The initial uptake of bis(cyclopentadienyl)ruthenium with no inhibitor on Si(100)-(2×1), with one NH2 and one H on each dimer, and every NH2 on the same side of the row versus amorphous SiO2 with 4.1 OH per nm² (precursor at 10 Pa) was studied in transition-state theory on r2SCAN+rVV10 (no better than guessing on published processes) (remark: this method missed its lab check on sticking probabilities; first steps on ideal surfaces, not a film's selectivity; one patch of a glass that a learned potential made; the slab has a lower form; this approach missed its lab check on selectivity; uptake on nitrided Si may be too high), where its log10 of the nitrided Si-to-SiO2 uptake rate ratio (150 °C) equals -4.2, its log10 of the nitrided Si-to-SiO2 uptake rate ratio (250 °C) equals -4.0 and its log10 of the nitrided Si-to-SiO2 uptake rate ratio (350 °C) equals -3.9.